Computed values

magnesium zinc tin arsenide (MgZnSn2As4) (I-4, #82) was studied in r2SCAN+rVV10, where its density equals 4.98 g/cm³, its energy above competing phases equals 8 meV/atom and its cohesive energy equals 3.15 eV/atom. Within DFT (LDA), tantalum telluride (Ta3Te2) (I4/mmm, #139) is found to have a shear modulus of 32 GPa and a Young's modulus of 82 GPa. Pb (Fm-3m, #225) was studied in r2SCAN+rVV10, where its bulk modulus equals 47 GPa. When it is measured, the bulk modulus is 43.4 GPa (single crystal, from single-crystal elastic constants). Within DFT-r2SCAN, calcium vanadium oxide (CaV2O6) (C2/m, #12) is found to have a density of 3.10 g/cm³, an energy above competing phases of -12 meV/atom and a cohesive energy of 5.98 eV/atom. Within DFT-r2SCAN, NaZn11 (I41/amd) is found to have a density of 6.59 g/cm³, an energy above competing phases of 20 meV/atom, a cohesive energy of 1.50 eV/atom and a states at Fermi level of 0.21 per eV per atom. Within DFT-r2SCAN, the Sr-Ag-In compound Sr3Ag3In8 (Immm, #71) is found to have a bulk modulus of 49 GPa. Within the study of doping limits (r2SCAN, against HSE06's band edges), cerium neodymium oxide (Ce2Nd2O7) (Fd-3m, #227) is found to have a n-type doping limit below the conduction-band bottom of 1.43 eV and a p-type doping limit above the valence-band top of 1.40 eV. lead osmium selenide (Pb31OsSe32) (Fmm2, #42) was studied in r2SCAN+rVV10, where its shear modulus equals 26 GPa and its Young's modulus equals 67 GPa. Within DFT-r2SCAN, the (101) surface of Ba-Pt-Zn compound Ba3Pt2Zn (Pnma, #62) is found to have a work function of 2.3 eV. Within DFT-r2SCAN, ScTi2O5 (C2/c) (remark: the magnetic order is undecided) is found to have a magnetic moment of 0.1 μB per atom. Within DFT-PBEsol, Ti8GaLa7Sb8O48 (P312, #149) is found to have a magnetic moment of 0.0 μB per atom. Within DFT-r2SCAN, the (001) surface of dysprosium iridium silicide (DyIr2Si2) (I4/mmm, #139) (another cut) is found to have a surface energy of 1.8 J/m². Within DD-RSH-CAM with spin-orbit coupling, As16S17 (P1) is found to have a calculated excess of the least direct gap over the band gap by DD-RSH-CAM of 0.00 eV. Within DFT-HSE06, MnI2O6 (P2_1, #4) is found to have a formation energy of -0.6 eV per atom. Experiment gives MnI2O6 (phase not stated) a formation enthalpy of -160 kcal/mol (298 K). yttrium rhodium germanide (YRh4Ge6) (I-42m, #121) was studied in DFT (LDA), where its density equals 8.40 g/cm³, its energy above competing phases equals 30 meV/atom and its states at Fermi level equals 0.35 per eV per atom. Within DFT-r2SCAN, the (10-17) surface of potassium cadmium arsenide (KCd4As3) (R-3m, #166) (remark: perhaps lowered by a distortion) is found to have a surface energy of 0.4 J/m². Mo7SF48 (Im-3m, #229) was studied in HSE06+D3, where its calculated band gap equals 6.0 eV. LaYTa2P4O24S2 (P1, #1) was studied in DFT-HSE06, where its calculated band gap equals 4.8 eV. hafnium zirconium nitride (Hf2ZrN4) (Cmcm, #63) was studied in r2SCANh, where its calculated least direct gap equals 1.03 eV, its calculated band gap with spin-orbit coupling equals 0.78 eV and its density equals 10.02 g/cm³. Within HSE06 with spin-orbit coupling where it matters, at 300 K, SnZn2SiN4 (Pc, #7) (carriers: holes) is found to have a density-of-states mass of the holes in HSE06 of 1.02 mₑ. RuSn2 (I4/mcm) was studied in DFT-r2SCAN, where its bulk modulus equals 133 GPa. The (310) surface of Ac-Ir-Zn compound AcIr2Zn4 (P4_2/mnm, #136) was studied in DFT-r2SCAN, where its surface energy equals 1.3 J/m². Within DFT-r2SCAN, the Ta-Ru-Rh compound Ta5Ru6Rh (Immm, #71) is found to have a formation energy of -0.4 eV per atom. tin telluride (Sn2Te5) (C2/m, #12) was studied in evGW0 from r2SCAN, where its least direct gap by evGW0 equals 0.89 eV. rubidium calcium antimonide (RbCaSb) (P4/nmm, #129) was studied in DFT-r2SCAN, where its volume equals 41 Å³ per atom. The (023) surface of silver lead selenide (Ag2PbSe3) (Cc, #9) was studied in r2SCAN+rVV10, where its surface energy equals 0.4 J/m². Within DFT-r2SCAN, tantalum vanadium silicide (Ta3V7Si6) (P-62m, #189) is found to have a density of 7.97 g/cm³, an energy above competing phases of 21 meV/atom, a cohesive energy of 5.91 eV/atom and a states at Fermi level of 0.54 per eV per atom. Na5TbMo4O16 (I41/a) was studied in DFT-HSE06 (remark: 4f levels left out), where its calculated band gap equals 5.4 eV. strontium lead sulfide (SrPb3S4) (P4/mmm, #123) was studied in DFT-r2SCAN, where its electronic permittivity by r2SCAN equals 10.91. SrMg3Ga2 (C2/m) was studied in DFT-r2SCAN, where its volume equals 24 Å³ per atom. Within r2SCAN+rVV10, Sc4P3Te (R-3m) is found to have a volume of 20 Å³ per atom. Within r2SCAN+rVV10, the Li-Cd-Sn compound Li2CdSn2 (I4_1/amd, #141) is found to have an elongation of the equilibrium shape of 1.23, a flatness of the equilibrium shape of 1, a share of the equilibrium shape on its main form of face of 38 %, a mean surface energy of the equilibrium shape of 0.66 J/m², a formation energy of a 5 nm particle of -0.177 eV per atom and a sphericity of the equilibrium shape of 0.95.